{"compound": "Mg8LaZn4", "space_group": "I4/mmm", "system": "Al_Zn (site 1 of 2), 1 in 16", "method": "PBEsol", "unit-cell parameter a [Å]": 9.735, "lattice constant c [Å]": 5.501, "⟨dNN⟩ (dopant site, 10-fold coordination) [Å]": 2.892, "relative change in mean atomic volume [%]": 0.295}
{"compound": "SiS2", "space_group": "P2_1/c", "system": "Pt_Si, 1 in 12", "method": "r2SCAN+D3(BJ)", "unit-cell parameter a [Å]": 6.224, "lattice parameter b [Å]": 7.957, "lattice constant c [Å]": 5.784, "⟨dNN⟩ (dopant site, 4-fold coordination) [Å]": 2.272, "relative change in mean atomic volume [%]": 1.652}